First-principles data

When the initial uptake of HfCl4 after the inhibitor butanethiol (100 Pa; a layer with a one-molecule gap in each cell wherever it stays) on wurtzite CoO(0001) with 5.7 bridging OH per nm² (a model of cobalt's native oxide) versus amorphous SiO2 with 4.1 OH per nm² (precursor at 10 Pa) is calculated with transition-state theory on r2SCAN+rVV10 (no better than guessing on published processes) (remark: this method missed its lab check on sticking probabilities; first steps on ideal surfaces, not a film's selectivity; one patch of a glass that a learned potential made; the slab has a lower form; this approach missed its lab check on selectivity; uptake on oxidised Co is rough), the base-10 logarithm of the oxidized-Co-to-SiO2 uptake rate ratio at 150 °C is -7.7, the base-10 logarithm of the oxidized-Co-to-SiO2 uptake rate ratio at 250 °C is -7.1 and the base-10 logarithm of the oxidized-Co-to-SiO2 uptake rate ratio at 350 °C is -6.6.
When a surface O atom (bonded to H and Si, and to Al of the adsorbate; 0.1 Å below the adsorbate-free surface's top heavy atom) beside the adsorbed product of the step O-AlMe(OiPr)* + H → O-Al(OiPr)(CH2)* + H2 (earlier: AlMe2(OiPr) monomer binds at O-H and loses Me as CH4) on α-cristobalite SiO2(101) slab with single (Q3) silanols at a coverage of 4.9 nm⁻² (coverage 0.61 × 10¹⁴ cm⁻²) is calculated with HSE06 ΔSCF on r2SCAN+rVV10 geometries (remark: its lab check passed, but had no case like this; the product may have lower forms), the O 1s BE (vs. E_vac of the adsorbate-free surface, one-point calibration to experiment) is 539.99 eV and the ΔBE(O 1s) vs. the substrate peak is 2.04 eV.
We ran rev-vdW-DF2 on the decomposition of adsorbed CH3NH2 to adsorbed CH3NH and adsorbed H on silicon-terminated TiSi(210) (indexed with b < c < a) (remark: not checked against measurements) and found that its energy change of the surface reaction, each species adsorbed on its own is 0.23 eV.
When the etch step (*NH)2(*O)Si(OH) + HF(g) + H2O(g) → (*NH)(*O)SiF(OH) + *NH2 + H2O(g) (HF breaking the Si-N back bond, with H2O as the proton's relay) on non-crystalline Si2N2O with functional groups at areal densities of 1.7 nm⁻² (NH2), 3.4 nm⁻² (OH) and 3.4 nm⁻² (NH) (central Si with r(Si–O) = 1.62, 1.66 Å and r(Si–N) = 1.70, 1.73 Å before reaction, scissile bond 1.73 Å, A_cell = 1.18 nm²) is calculated with r2SCAN+rVV10 (remark: one patch of a glass that a learned potential made; one site of one small amorphous model; the surface is metastable, as it has a lower form), the highest occupied level of the slab relative to the vacuum level before reaction is -5.58 eV and the E_LUMO − E_vac of the slab before reaction is -1.15 eV.
When the gas-phase dissociative ionization e⁻ + Cu(nacnac)(PH3) → Cu(PH3)⁺ + nacnac + 2 e⁻ (nacnac: N,N'-dimethyl-2,4-pentanediiminato) is calculated with r2SCAN-D4//ωB97X-D3(BJ) (remark: not checked against measurements), the Eth (thermochemical, 0 K) is 10.38 eV.
When gaseous MoOBr3 (10 Pa in a N2 background of 100 Pa) is calculated with unimolecular rate theory on ωB97M(2)//PBE0-D3(BJ) (remark: the same calculation in ωB97M-V missed its lab check on main-group rates), the decadic logarithm of the maximum total rate coefficient for single-step unimolecular decomposition in s⁻¹ at 100 °C is -21.8, the decadic logarithm of the maximum total rate coefficient for single-step unimolecular decomposition in s⁻¹ at 200 °C is -14.1, the decadic logarithm of the maximum total rate coefficient for single-step unimolecular decomposition in s⁻¹ at 300 °C is -9.4, the decadic logarithm of the maximum total rate coefficient for single-step unimolecular decomposition in s⁻¹ at 400 °C is -6.1 and the lower bound on the temperature at which the total one-step unimolecular decomposition rate reaches 0.01 s⁻¹ is 600 °C.
When a free-standing (010) film of 4 cation layers cut from polar orthorhombic (Pca21) ZrO2 (polar axis c, with 2 H2O taken up on each face per 27 Å² cell) is calculated with r2SCAN+rVV10 (remark: not checked against measurements; it may have no barrier to the lower form; only metastable), the polar displacement ratio u_mid/u_bulk (mid-film component along u_bulk) is 107 %, the magnitude of the in-plane cation–anion polar displacement at the film center is 0.309 Å and the mid-film cation–anion polar displacement (out-of-plane magnitude) is 0.000 Å.
When polar orthorhombic (Pca21) ZrO2 with Ba on 3.12% of the cation sites and compensating vacancies on 1.56% of the O sites (stress-free, one quasi-random Zr31BaO63 cell, single domain, axis 1 the long one and 3 along the polarization as counted from fluorite) is calculated with PBEsol (remark: not checked against measurements), the elastic constant C44 is 79 GPa, the elastic constant C55 is 78 GPa and the elastic constant C66 is 107 GPa.
We ran r2SCAN on an extra Al atom in amorphous HfO2 (charge +1, mean over cells' lowest sites) (remark: this method missed its lab check; a learned potential made the glass; charge or spin leaves the guest in some cells) and found that its distance from Al to its nearest neighbor is 1.81 Å.
We ran r2SCAN with a full core hole on an O atom (neighbours Zn at 1.92 Å (which has 4 O), Zn at 1.96 Å (4 O), Zn at 1.97 Å (4 O), Zn at 2.03 Å (4 O)) in amorphous indium gallium zinc oxide with an atomic ratio of In:Ga:Zn = 1:1:4 (defect-free, melt-quenched sample 4, broadened by 1 eV, energy scale aligned to the experimental peak of ZnO) (remark: not checked against measurements; a learned potential made the glass) and found that its oxygen K-edge photoabsorption cross section at peak 1 of 2 is 1.07 Mb and its cross section at the 2nd of 2 maxima in the O K-edge NEXAFS is 1.07 Mb.
We ran HSE06 on r2SCAN geometries on a Zn atom (bonded to 4 O; 2.86 Å from the defect) at an O vacancy (charge 0; the missing O was bonded to 1 In, 1 Ga and 2 Zn; nearest metals Ga at 1.7 Å, In at 1.9 Å, Zn at 2.4 Å, Zn at 2.9 Å and Zn at 2.9 Å) in amorphous indium gallium zinc oxide with an atomic ratio of In:Ga:Zn = 3:1:2 (remark: such values missed their lab check; a learned potential made the glass; includes a lasting rearrangement of the glass) and found that its ⁶⁷Zn quadrupolar coupling constant C_Q is -19.1 MHz.
We ran rev-vdW-DF2 on dissociation of adsorbed N2H4 into 2 adsorbed NH2 on Rh(111) at a Cl precoverage of 4.0 nm⁻² (supercell area of 1.01 nm²) and found that its breaking N–N bond length in the transition state is 2.15 Å, its imaginary frequency of the transition state (magnitude, rigid slab) is 146 cm^-1, its net QTAIM charge on the adsorbate in the transition state is -0.11 e and its change in forward activation energy on including zero-point energy is -0.14 eV.